At the transition-state theory on PBEsol with r2SCAN+rVV10's prefactor level, a single Ir adatom at an A step (with a square microfacet) of Au(111) (remark: the same calculation in r2SCAN+rVV10 missed its lab check on barriers; the adatom is metastable, as it's lower once it enters or rearranges the surface) shows a rate per path of descending the step by a hop (25 °C) of 0.0012 s⁻¹, a rate per path of descending the step by a hop (100 °C) of 1.5 s⁻¹, a rate per path of descending the step by a hop (250 °C) of 4900 s⁻¹ and a rate per path of descending the step by a hop (400 °C) of 440000 s⁻¹.

At the transition-state theory on RPBE level, a single Al adatom at an A step (with a square microfacet) of Co(0001) (remark: the same calculation in r2SCAN+rVV10 missed its lab check on barriers) shows a rate per path of descending the step by a hop (25 °C) of 5700 s⁻¹, a rate per path of descending the step by a hop (100 °C) of 290000 s⁻¹, a rate per path of descending the step by a hop (250 °C) of 2.6e+07 s⁻¹ and a rate per path of descending the step by a hop (400 °C) of 3.1e+08 s⁻¹.